Simulation summary

- the gas-phase protolysis Ir(acac)(CO)2 + (CH3)3CNH2 → Ir((CH3)3CNH)(CO)2 + Hacac, Hacac: acetylacetone (enol), acac: acetylacetonate: collision-limit rate theory on r²SCAN-D4//ωB97X-D3(BJ) (remark: the same calculation in ωB97M-V missed its lab check on rates; no saddle was found, and the real rate may be far lower) log10 k_∞ at 100 °C (upper limit, k_∞ in cm³ molecule⁻¹ s⁻¹) -24.7, log10 k_∞ at 200 °C (upper limit, k_∞ in cm³ molecule⁻¹ s⁻¹) -21.3, log10 k_∞ at 300 °C (upper limit, k_∞ in cm³ molecule⁻¹ s⁻¹) -19.0, log10 k_∞ at 400 °C (upper limit, k_∞ in cm³ molecule⁻¹ s⁻¹) -17.5
- gas-phase ligand-exchange reaction Sn(CH3)Cl + Al(CH3)3 → Sn(CH3)2 + Al(CH3)2Cl: collision-limit rate theory on PW6B95-D3(BJ)//ωB97X-D3(BJ) (remark: not checked against measurements; no saddle was found, and the real rate may be far lower) log10 k_∞ at 100 °C (upper limit, k_∞ in cm³ molecule⁻¹ s⁻¹) -9.6, log10 k_∞ at 200 °C (upper limit, k_∞ in cm³ molecule⁻¹ s⁻¹) -9.6, log10 k_∞ at 300 °C (upper limit, k_∞ in cm³ molecule⁻¹ s⁻¹) -9.5, log10 k_∞ at 400 °C (upper limit, k_∞ in cm³ molecule⁻¹ s⁻¹) -9.5
- the gas-phase protolysis Ta(OH)3F2 + H2O → Ta(OH)4F + HF: collision-limit rate theory on ωB97M-V//ωB97X-D3(BJ) (remark: this method missed its lab check on rates; no saddle was found, and the real rate may be far lower) log10 k_∞ at 100 °C (upper limit, k_∞ in cm³ molecule⁻¹ s⁻¹) -15.4, log10 k_∞ at 200 °C (upper limit, k_∞ in cm³ molecule⁻¹ s⁻¹) -14.2, log10 k_∞ at 300 °C (upper limit, k_∞ in cm³ molecule⁻¹ s⁻¹) -13.4, log10 k_∞ at 400 °C (upper limit, k_∞ in cm³ molecule⁻¹ s⁻¹) -12.9
- gas-phase protonolysis ZnCl2 + CH3CH(CH3)OH → Zn(CH3CH(CH3)O)Cl + HCl: collision-limit rate theory on ωB97M-V//ωB97X-D3(BJ) (remark: this method missed its lab check on rates; no saddle was found, and the real rate may be far lower) log10 k_∞ at 100 °C (upper limit, k_∞ in cm³ molecule⁻¹ s⁻¹) -22.0, log10 k_∞ at 200 °C (upper limit, k_∞ in cm³ molecule⁻¹ s⁻¹) -19.4, log10 k_∞ at 300 °C (upper limit, k_∞ in cm³ molecule⁻¹ s⁻¹) -17.8, log10 k_∞ at 400 °C (upper limit, k_∞ in cm³ molecule⁻¹ s⁻¹) -16.6
- gas-phase ligand exchange AlHF2 + AlH3 → 2 AlH2F: collision-limit rate theory on PW6B95-D3(BJ)//ωB97X-D3(BJ) (remark: not checked against measurements; no saddle was found, and the real rate may be far lower; the pair may be trapped as a complex) log10 k_∞ at 100 °C (upper limit, k_∞ in cm³ molecule⁻¹ s⁻¹) -9.4, log10 k_∞ at 200 °C (upper limit, k_∞ in cm³ molecule⁻¹ s⁻¹) -9.4, log10 k_∞ at 300 °C (upper limit, k_∞ in cm³ molecule⁻¹ s⁻¹) -9.3, log10 k_∞ at 400 °C (upper limit, k_∞ in cm³ molecule⁻¹ s⁻¹) -9.3
- gas-phase ligand-exchange reaction TiH2Br2 + SiH4 → TiH3Br + SiH3Br: collision-limit rate theory on PW6B95-D3(BJ)//ωB97X-D3(BJ) (remark: not checked against measurements; no saddle was found, and the real rate may be far lower; the pair may lose H2 instead) log10 k_∞ at 100 °C (upper limit, k_∞ in cm³ molecule⁻¹ s⁻¹) -26.7, log10 k_∞ at 200 °C (upper limit, k_∞ in cm³ molecule⁻¹ s⁻¹) -22.8, log10 k_∞ at 300 °C (upper limit, k_∞ in cm³ molecule⁻¹ s⁻¹) -20.3, log10 k_∞ at 400 °C (upper limit, k_∞ in cm³ molecule⁻¹ s⁻¹) -18.5
- gas-phase ligand-exchange reaction MoH2(O)Cl2 + BH3 → MoH3(O)Cl + BH2Cl: collision-limit rate theory on PW6B95-D3(BJ)//ωB97X-D3(BJ) (remark: not checked against measurements; no saddle was found, and the real rate may be far lower; the pair may lose H2 instead) log10 k_∞ at 100 °C (upper limit, k_∞ in cm³ molecule⁻¹ s⁻¹) -9.2, log10 k_∞ at 200 °C (upper limit, k_∞ in cm³ molecule⁻¹ s⁻¹) -9.2, log10 k_∞ at 300 °C (upper limit, k_∞ in cm³ molecule⁻¹ s⁻¹) -9.1, log10 k_∞ at 400 °C (upper limit, k_∞ in cm³ molecule⁻¹ s⁻¹) -9.1
- vapor-phase exchange reaction [Ta(N(CH3)2)5] + Al(CH3)3 → [Ta(N(CH3)2)4(CH3)] + [Al(N(CH3)2)(CH3)2]: collision-limit rate theory on PW6B95-D3(BJ)//ωB97X-D3(BJ) (remark: not checked against measurements; no saddle was found, and the real rate may be far lower) log10 k_∞ at 100 °C (upper limit, k_∞ in cm³ molecule⁻¹ s⁻¹) -9.6, log10 k_∞ at 200 °C (upper limit, k_∞ in cm³ molecule⁻¹ s⁻¹) -9.6, log10 k_∞ at 300 °C (upper limit, k_∞ in cm³ molecule⁻¹ s⁻¹) -9.5, log10 k_∞ at 400 °C (upper limit, k_∞ in cm³ molecule⁻¹ s⁻¹) -9.5
- the gas-phase ligand exchange InH2Cl + BH3 → InH3 + BH2Cl: collision-limit rate theory on r²SCAN-D4//ωB97X-D3(BJ) (remark: not checked against measurements; no saddle was found, and the real rate may be far lower) log10 k_∞ at 100 °C (upper limit, k_∞ in cm³ molecule⁻¹ s⁻¹) -12.9, log10 k_∞ at 200 °C (upper limit, k_∞ in cm³ molecule⁻¹ s⁻¹) -12.2, log10 k_∞ at 300 °C (upper limit, k_∞ in cm³ molecule⁻¹ s⁻¹) -11.7, log10 k_∞ at 400 °C (upper limit, k_∞ in cm³ molecule⁻¹ s⁻¹) -11.3
- the gas-phase ligand exchange Hf(N(CH3)2)4 + AlH(CH3)2 → HfH(N(CH3)2)3 + Al(N(CH3)2)(CH3)2: collision-limit rate theory on PBE0-D3(BJ)//ωB97X-D3(BJ) (remark: not checked against measurements; no saddle was found, and the real rate may be far lower; the pair may be trapped as a complex) log10 k_∞ at 100 °C (upper limit, k_∞ in cm³ molecule⁻¹ s⁻¹) -10.3, log10 k_∞ at 200 °C (upper limit, k_∞ in cm³ molecule⁻¹ s⁻¹) -10.2, log10 k_∞ at 300 °C (upper limit, k_∞ in cm³ molecule⁻¹ s⁻¹) -10.1, log10 k_∞ at 400 °C (upper limit, k_∞ in cm³ molecule⁻¹ s⁻¹) -10.0
- gas-phase abstraction reaction of Br atoms with Hf(CH3O)4 to give Hf(CH3O)3(HCHO) and HBr: collision-limit rate theory on r²SCAN-D4//ωB97X-D3(BJ) (remark: not checked against measurements; no saddle was found, and the real rate may be far lower) log10 k_∞ at 100 °C (upper limit, k_∞ in cm³ molecule⁻¹ s⁻¹) -9.6, log10 k_∞ at 200 °C (upper limit, k_∞ in cm³ molecule⁻¹ s⁻¹) -9.5, log10 k_∞ at 300 °C (upper limit, k_∞ in cm³ molecule⁻¹ s⁻¹) -9.5, log10 k_∞ at 400 °C (upper limit, k_∞ in cm³ molecule⁻¹ s⁻¹) -9.4
- gas-phase ligand-exchange reaction HfH3Cl + BH3 → HfH4 + BH2Cl: collision-limit rate theory on PW6B95-D3(BJ)//ωB97X-D3(BJ) (remark: not checked against measurements; no saddle was found, and the real rate may be far lower; the pair may be trapped as a complex) log10 k_∞ at 100 °C (upper limit, k_∞ in cm³ molecule⁻¹ s⁻¹) -26.9, log10 k_∞ at 200 °C (upper limit, k_∞ in cm³ molecule⁻¹ s⁻¹) -23.1, log10 k_∞ at 300 °C (upper limit, k_∞ in cm³ molecule⁻¹ s⁻¹) -20.7, log10 k_∞ at 400 °C (upper limit, k_∞ in cm³ molecule⁻¹ s⁻¹) -19.0
- gas-phase ligand-exchange reaction CoCl2 + AlH(CH3)2 → CoHCl + Al(CH3)2Cl: collision-limit rate theory on CCSD(T)//ωB97X-D3(BJ) (remark: not checked against measurements; no saddle was found, and the real rate may be far lower; one step's saddle wasn't found in DFT; the pair may be trapped as a complex) log10 k_∞ at 100 °C (upper limit, k_∞ in cm³ molecule⁻¹ s⁻¹) -9.5, log10 k_∞ at 200 °C (upper limit, k_∞ in cm³ molecule⁻¹ s⁻¹) -9.4, log10 k_∞ at 300 °C (upper limit, k_∞ in cm³ molecule⁻¹ s⁻¹) -9.4, log10 k_∞ at 400 °C (upper limit, k_∞ in cm³ molecule⁻¹ s⁻¹) -9.3
- gas-phase reaction Mo(NH2)3Cl + NH3 → Mo(NH2)4 + HCl: collision-limit rate theory on PW6B95-D3(BJ)//ωB97X-D3(BJ) (remark: the same calculation in ωB97M-V missed its lab check on rates; no saddle was found, and the real rate may be far lower; needs a change of spin, so may be far slower) upper bound on log10(k_∞/cm³ molecule⁻¹ s⁻¹) on the singlet surface at 100 °C -23.2, upper bound on log10(k_∞/cm³ molecule⁻¹ s⁻¹) on the singlet surface at 200 °C -20.6, upper bound on log10(k_∞/cm³ molecule⁻¹ s⁻¹) on the singlet surface at 300 °C -18.9, upper bound on log10(k_∞/cm³ molecule⁻¹ s⁻¹) on the singlet surface at 400 °C -17.7
- gas-phase protolysis Cu(dmap)2 + H2O2 → Cu(dmap)(OOH) + Hdmap, Hdmap: 1-dimethylamino-2-propanol, dmap: 1-dimethylamino-2-propoxide: collision-limit rate theory on ωB97M-V//ωB97X-D3(BJ) (remark: this method missed its lab check on rates; no saddle was found, and the real rate may be far lower) log10 k_∞ at 100 °C (upper limit, k_∞ in cm³ molecule⁻¹ s⁻¹) -16.3, log10 k_∞ at 200 °C (upper limit, k_∞ in cm³ molecule⁻¹ s⁻¹) -14.3, log10 k_∞ at 300 °C (upper limit, k_∞ in cm³ molecule⁻¹ s⁻¹) -13.0, log10 k_∞ at 400 °C (upper limit, k_∞ in cm³ molecule⁻¹ s⁻¹) -12.1